crystal & symmetry & case & theory & remark & V/N [Å³ per atom] \\
\hline
BaSe2Te & Cc & - & r²SCAN & doubtful: it relaxed to a cell whose proportions differ from the given one's by over 8% & 38 \\
I2 Lu2 Pb1 & R$\bar{3}$m & (0001)-plane biaxial strain: -0.75% & optB88-vdW & - & 34 \\
Ag2 Cu1 Mo2 & I4mm & +0.8% uniaxial deformation along [001] & HISS & - & 15 \\
Hf1 S6 Ti1 Zr1 & P3m1 & -1.5% uniaxial deformation along [11$\bar{2}$0] & PET-OMat-S+D3(BJ) (machine-learned potential) & - & 20 \\
Li2TlPO4 & I-42m & -1.5% uniaxial strain along [100] & PBEsol & - & 12 \\
Mg2PdGa3 & Pmm2 & - & PBEsol & - & 17 \\
Cu2 Ge2 Sm1 & I4/mmm & - & HSE06 & not the ground state & 18 \\
As1 Ca2 Cu2 P1 & P$\bar{6}$m2 & +1.6% uniaxial deformation along [1$\bar{1}$00] & r2SCAN+SOC & - & 19 \\